First-principles data

| compound | system | theory | remark | lowest-energy charge state with the Fermi level at the In₀.₅Ga₀.₅As valence band edge [e] | stable charge q at the In₀.₅Ga₀.₅As conduction-band edge Fermi level position [e] |
|---|---|---|---|---|---|
| near-interface Ga vacancy in a pseudomorphic In₀.₅Ga₀.₅As/InP(001) heterostructure | 2.3 Å from interface 1 on the In₀.₅Ga₀.₅As side, site with 4 As neighbors | TASK | one site in one model; shallow levels aren't counted; the defect moves or rebonds away from this site | 1 | -3 |